Calculated properties

Compound  Space group  Functional  Remark  ΔEf [eV atom⁻¹]
Hf2 N3 Ti2  I4/mmm, No. 139  DFT (PBEsol)  -  -1.66
Cd3 Se4 Zn1  P-43m, No. 215  r2SCAN meta-GGA  -  -0.77
Li1 Na1 S4 Ta2  P-3m1, No. 164  r2SCAN meta-GGA  -  -1.42
As1 Ga1 In2 P2  I-4m2, No. 119  r2SCAN meta-GGA  -  -0.39
Cu1 Ir1 Sr1 Zn1  R3m, No. 160  HSE06 hybrid DFT  -  -0.21
La4Ga2SiGe5  C2  r2SCAN meta-GGA  -  -0.79
Hg5 S1 Se4  I-4, No. 82  r2SCAN+D3(BJ)-ATM  -  -0.25
As4 Be1 Mg1 Pb2  I-4, No. 82  SOGGA11  -  -0.09
Hg4Se3Te  R3m  WC  doubtful: it includes the strain energy of another functional's geometry  -0.15
Ag3 Cl6 Cu1 Na2  C2, No. 5  r2SCAN meta-GGA  -  -1.05
InGa3N3As  P3m1  r2SCAN meta-GGA  -  -0.21
Cd1 Hg1 Te4 Zn2  R3m, No. 160  PET-MAD-S 1.6+D3(BJ) (machine-learned potential)  -  -0.45